{"formula": "thallium praseodymium telluride (TlPrTe₂)", "sg": "No. 166", "case": "temperature: 300 K", "xc": "r2SCAN+rVV10", "lattice thermal conductivity [W/(m K)]": 1.2, "isotopically pure lattice thermal conductivity [W/(m K)]": 1.2, "lattice thermal conductivity in 100 nm grains [W/(m K)]": 0.94, "lattice thermal diffusivity [mm²/s]": 1.1, "isochoric heat capacity [MJ/(m³ K)]": 1.12, "heat capacity weighted anharmonic linewidth percent of frequency": 3.4}
{"formula": "In2O3", "sg": "Pbcn", "case": "at 600 K", "xc": "r2SCAN meta-GGA", "frequency below which heat is carried in 100 nm grains (50%) [cm-1]": 78, "frequency below which heat is carried in 100 nm grains (90%) [cm-1]": 197}
{"formula": "dysprosium indium nitride (Dy₃InN)", "sg": "No. 221", "xc": "r2SCAN meta-GGA", "mean on site force constant (Dy) [N/m]": 126, "mean on site force constant (In) [N/m]": 78, "mean on site force constant (N) [N/m]": 138}
{"formula": "Ca6Ge2O", "sg": "Fm-3m", "case": "electrons", "xc": "HSE06 + SOC", "highest power factor over relaxation time (with a coefficient of at least 100 microvolt per K, 300 K) [×10¹⁰ W/(m K² s)]": 5.0, "highest power factor over relaxation time (with a coefficient of at least 100 microvolt per K, 600 K) [×10¹⁰ W/(m K² s)]": 12}
{"formula": "SnWO4", "sg": "Pnna", "xc": "r2SCAN meta-GGA", "strongest infrared line [cm-1]": 512, "strongest infrared line's intensity [km/mol]": 2235, "total infrared intensity [km/mol]": 10636, "highest polar longitudinal frequency [cm-1]": 854}
{"formula": "lithium platinum silicide (Li₄Pt₃Si)", "sg": "No. 155", "xc": "HSE06 + SOC", "undoped Seebeck coefficient (a, 300 K) [μV/K]": 1, "undoped Seebeck coefficient (a, 600 K) [μV/K]": 4, "undoped Seebeck coefficient (a, 900 K) [μV/K]": 5, "undoped Seebeck coefficient (c, 300 K) [μV/K]": 0, "undoped Seebeck coefficient (c, 600 K) [μV/K]": 2, "undoped Seebeck coefficient (c, 900 K) [μV/K]": 5}
{"formula": "ScGeSbO6", "sg": "P42nm", "xc": "r2SCAN meta-GGA", "electronic permittivity": 4.20, "ionic permittivity": 9.87, "refractive index": 2.05, "birefringence": 0.107, "reflectance below the gap": 0.118, "electronic polarisability [Å³ per formula unit]": 12.1}
{"formula": "Ba-Al-Sn compound Ba₅Al₅Sn", "sg": "No. 187", "xc": "r2SCAN meta-GGA", "plasma energy [eV]": 2.3, "root mean square Fermi speed [×10⁶ m/s]": 0.52, "coupling weighted logarithmic mean phonon energy [meV]": 10, "coupling weighted root mean square phonon energy [meV]": 16, "lambda times mean square phonon energy [meV²]": 75, "phonon energy below which half of lambda lies [meV]": 10}
{"formula": "augelite Al₂H₃O₇P", "xc": "r2SCAN meta-GGA", "electron Frohlich coupling": 1.95, "electron polaron binding [meV]": 189, "electron polaron mass [m_e]": 0.71, "hole Frohlich coupling": 5.73, "mean longitudinal polar phonon [meV]": 94}
{"formula": "Mn2GaCr3S8", "sg": "R-3m", "case": "at 300 K", "xc": "r2SCAN meta-GGA", "lattice thermal conductivity [W/(m K)]": 11, "isotopically pure lattice thermal conductivity [W/(m K)]": 11, "lattice thermal conductivity in 100 nm grains [W/(m K)]": 5.0, "lattice thermal diffusivity [mm²/s]": 5.6, "isochoric heat capacity [MJ/(m³ K)]": 1.98, "heat capacity weighted anharmonic linewidth percent of frequency": 0.94}
{"formula": "stannite-type CoCu₂S₄Sn", "xc": "r2SCAN meta-GGA", "rms displacement at 298 K (S, c) [Å]": 0.091, "rms displacement at 298 K (S, perpendicular to c) [Å]": 0.095}
{"formula": "barium calcium zinc telluride (BaCaZnTe₃)", "sg": "No. 63", "xc": "r2SCAN+rVV10", "remark": "has imaginary modes; without LO-TO splitting", "highest zone-center phonon [cm⁻¹]": 211}
{"formula": "Cu3PO4", "sg": "P-3m1", "xc": "r2SCAN meta-GGA", "remark": "without LO-TO splitting", "highest zone-center phonon [cm⁻¹]": 1037}
{"formula": "3R-MoS₂", "sg": "No. 160", "xc": "r2SCAN meta-GGA", "Frohlich mass (hole) [m_e]": 0.74, "Frohlich mass (electron) [m_e]": 0.70}
{"formula": "CdSnAsP", "sg": "I212121", "case": "electrons", "xc": "HSE06 + SOC", "Seebeck coefficient at 600 K (doping 1e+18 per cm³) [μV/K]": -235, "Seebeck coefficient at 600 K (doping 1e+19 per cm³) [μV/K]": -91}
{"formula": "yttrium tungsten oxide (Y₆WO₁₂)", "sg": "No. 148", "case": "conduction-band electrons", "xc": "HSE06 + SOC", "remark": "The electrons are so heavy that they may hop rather than move in bands, which the calculation assumes", "Seebeck coefficient at 900 K (doping 1e+18 per cm³) [μV/K]": -791, "Seebeck coefficient at 900 K (doping 1e+19 per cm³) [μV/K]": -592, "Seebeck coefficient at 900 K (doping 1e+20 per cm³) [μV/K]": -394, "Seebeck coefficient at 900 K (doping 1e+21 per cm³) [μV/K]": -191}
{"formula": "HNSr₂", "sg": "No. 166", "case": "free holes", "xc": "HSE06 + SOC", "remark": "The holes are so heavy that they may hop rather than move in bands, which the calculation assumes", "Seebeck coefficient at 600 K (doping 1e+18 per cm³) [μV/K]": 954, "Seebeck coefficient at 600 K (doping 1e+19 per cm³) [μV/K]": 756, "Seebeck coefficient at 600 K (doping 1e+20 per cm³) [μV/K]": 558, "Seebeck coefficient at 600 K (doping 1e+21 per cm³) [μV/K]": 360}
{"formula": "bismuth ruthenium selenide (BiRuSe)", "sg": "No. 14", "case": "temperature: 600 K", "xc": "r2SCAN meta-GGA", "frequency below which heat is carried in 100 nm grains (50%) [cm-1]": 60, "frequency below which heat is carried in 100 nm grains (90%) [cm-1]": 140}
{"formula": "Sc2Se", "sg": "Cmcm", "xc": "r2SCAN meta-GGA", "plasma energy (a) [eV]": 2.4, "plasma energy (b) [eV]": 3.1, "plasma energy (c) [eV]": 1.5}
{"formula": "yttrium cobalt carbide (YCoC₂)", "sg": "No. 38", "xc": "r2SCAN meta-GGA", "formation energy [eV per atom]": -0.4}
{"formula": "AsCoS", "sg": "No. 31", "case": "temperature: 300 K", "xc": "r2SCAN meta-GGA", "lattice thermal conductivity (a) [W/(m K)]": 44, "lattice thermal conductivity (b) [W/(m K)]": 35, "lattice thermal conductivity (c) [W/(m K)]": 40}
{"formula": "lutetium bismuth oxide (LuBiO₃)", "sg": "No. 161", "xc": "r2SCAN meta-GGA", "remark": "signs depend on the cell's orientation", "Pockels coefficient (r33) [pm/V]": -12.1, "Pockels coefficient (r13) [pm/V]": -11.9, "Pockels coefficient (r51) [pm/V]": -11.4, "Pockels coefficient (r22) [pm/V]": -6.54}
{"formula": "barium cobalt vanadium oxide (BaCo₂V₂O₈)", "sg": "No. 148", "xc": "r2SCAN+U and HSE06", "strongest infrared line [cm-1]": 714, "strongest infrared line's intensity [km/mol]": 5621, "total infrared intensity [km/mol]": 9630, "highest polar longitudinal frequency [cm-1]": 965}
{"formula": "BiTeI", "sg": "P3m1", "xc": "r2SCAN+rVV10", "rms displacement along one axis at 298 K (Bi) [Å]": 0.133, "rms displacement along one axis at 298 K (Te) [Å]": 0.131, "rms displacement along one axis at 298 K (I) [Å]": 0.143}